DFT results

Calculations on Mo substituting for Al at the Σ5 (310)[001] symmetric tilt grain boundary in CsCl-type RuAl (1.18 solute atoms per nm²) with RPBE (remark: not checked against measurements; the solute's site lies off the boundary plane) yield a segregation energy from the same sort of site in bulk RuAl (negative if bound) (most stable site) of 0.35 eV.
With r²SCAN + T-matrix and Boltzmann transport, we obtain for a F_C center in 4H-carborundum (4H polytype, off-center F on the hexagonal C site, charge state -1, free-carrier scattering neglected, defect concentration 1×10²⁰ cm⁻³, directionally averaged) (remark: this method missed its lab check on dopants that give free carriers; the defect's scattering is probably a little low) a lattice thermal conductivity at 200 K of 278 W/(m K), a lattice thermal conductivity at 400 K of 121 W/(m K) and a lattice thermal conductivity at 600 K of 83.6 W/(m K).
Calculations on a Si atom (in H7NSi3; bonded to 2 H and N, and to 2 Ni and Al of the surface) of reacted trisilylamine (split into H7NSi3 (on Al and Ni) and 2 × H (on Ni)) on bare NiAl(110) (coverage 1.08 per nm²) with r²SCAN ΔSCF on r²SCAN+rVV10 geometries (remark: its lab check passed, but had no case like this; other products may be lower) yield a core-level Si 2p3/2 binding energy (from the Fermi level, calibrated to one measured line) of 100.31 eV.
Calculations on a surface Si atom (bonded to 3 O, and to N of the adsorbate; 1.4 Å below the adsorbate-free surface's top heavy atom) beside reacted Mo(NMe2)4 (split into C6H18MoN3 (on O) and C2H6N (on Si)) on dried amorphous SiO2, with strained, exposed Si and 1.4 free OH per nm² (coverage 0.69 per nm²) with r²SCAN+rVV10 (remark: one small patch, and a learned potential made the glass; the surface is metastable, as it has a lower form; other products may be lower) yield a shortest bond length Si-O of 1.62 Å, a longest bond length Si-O of 1.65 Å and a bond length Si-N (to the adsorbate) of 1.68 Å.
Calculations on a vacancy of Al next to a vacancy of O in rhombohedral LaAlO3 (R-3c) (in its lowest form at each charge) with DD-r²SCAN (remark: not checked against measurements) yield a transition level above valence band (-1/-2) of 4.74 eV.
With HSE06 on r²SCAN geometries, we obtain for an O atom (bonded to 2 In and 1 Zn at 1.89 to 2.07 Å) in reduced-density amorphous InGaZnO4 (ρ = 4.75 g cm⁻³) (pristine, quenched model 7) (remark: such values missed their lab check; a learned potential made the glass) a quadrupole coupling C_Q of ¹⁷O of 5.57 MHz.
With LAK on r²SCAN geometries, we obtain for an O atom (bonded to 2 Ga and 1 Zn; 3.17 Å from the defect) at an O vacancy (charge +2; the missing O was bonded to 3 Ga; nearest metals Ga at 2.5 Å, Ga at 2.7 Å, Ga at 3.3 Å, Zn at 3.3 Å and Zn at 3.4 Å) in amorphous multicomponent oxide with In, Ga and Zn cations in a mole ratio of 1:2:1 (remark: such values missed their lab check; a learned potential made the glass; includes a lasting rearrangement of the glass) a quadrupole coupling C_Q of ¹⁷O of 3.86 MHz.
Calculations on the gas-phase reaction [In(NEtMe)]2 → 2 In(NEtMe) with a collision-limit estimate on ωB97M(2)//PBE0-D3(BJ) (remark: not checked against measurements) yield a log10 of an upper bound on the high-pressure rate constant in s⁻¹ (200 °C) of 6.4, a log10 of an upper bound on the high-pressure rate constant in s⁻¹ (300 °C) of 8.7 and a log10 of an upper bound on the high-pressure rate constant in s⁻¹ (400 °C) of 10.3.
Calculations on O bound to the Ta vacancy in tantalum(III) nitride (P-6m2, hexagonal) (O with 2 Ta and 4 N neighbors) with r2SCAN meta-GGA yield a vibrational energy ħω of O in the fixed host (lowest of three modes) of 53 meV, a vibrational energy ħω of O in the fixed host (middle of three modes) of 76 meV and a vibrational energy ħω of O in the fixed host (highest of three modes) of 98 meV.
With HSE06 on r²SCAN geometries, we obtain for W-substituted InGaZnO4 (R3m, 25% of the Ga sublattice, 3.1×10²¹ cm⁻³) (non-SOC calculation, crystal with distinct Ga and Zn layers, ordered array of charge-neutral dopants, local symmetry Cs, undoped lattice constants from r2SCAN) (remark: not checked against measurements; another form is close in energy, and other methods may prefer it; dopant states pin the Fermi level, so the carrier count is an estimate) a band velocity relative to the undoped band's (corrected for the array's band folding, conduction band, at the level that 0.5 electrons per dopant would reach) of 0.88, a spectral weight kept by the unfolded band (conduction band, at the level that 0.5 electrons per dopant would reach) of 81 %, a share of the band on W (conduction band, at the level that 0.5 electrons per dopant would reach) of 9.7 % and a share of the band on the replaced atom before doping (conduction band, at the level that 0.5 electrons per dopant would reach) of 4.5 %.
Calculations on 1/6[11-2](111) slip in gallium monoarsenide (F-43m, cubic) (glide set, ε∥ = +2% (biaxial, in the slip plane, tension positive)) with r2SCAN meta-GGA (remark: not checked against measurements) yield a unstable stacking fault energy (relaxed only along the normal) of 1222 mJ/m², a fraction of the slip at the energy's maximum (relaxed only along the normal) of 0.5, a greatest restoring stress (relaxed only along the normal) of 16.84 GPa and a fault energy after the whole slip (relaxed only along the normal) of 65.1 mJ/m².
Calculations on a C atom (in C2H2F3O2; bonded to 3 F and C) of reacted CF3COOH (turned into C2H2F3O2 (with H from the slab, on Si)) on H/Si0.5Ge0.5(100)-(2×1) with two H per dimer, one on each atom (at a coverage of 0.82/nm²) with r²SCAN on r²SCAN+rVV10 geometries (remark: one random arrangement of the alloy; other products may be lower) yield a Bader charge of C (ground state) of 1.87 e, a Bader charge of C (with the core hole, counting its charge) of 0.92 e and an adsorbate's gain of Bader electrons with the core hole (which overstates the charge transfer) of 0.12.